Simulation summary

Task: estimate the r²SCAN result for Cu7Si2 in #164 (at 3 GPa).
Answer: reflectance at 589 nm 41.04 %, refractive index at 589 nm 2.019, extinction coefficient at 589 nm 2.141, refractive index at 193 nm 1.630 and extinction coefficient at 193 nm 1.928

Q: What does HSE give for Li2ThN2 in P-3m1?
A: The calculated band gap is 3.26 eV.

Task: estimate the LDA result for Hf4Se5S3 in Pm (Pm order with 33% unlike pairs).
Answer: calculated band gap 0.55 eV

Task: estimate the LDA result for Hg5SSeTe3 in #160.
Answer: calculated band gap 0.00 eV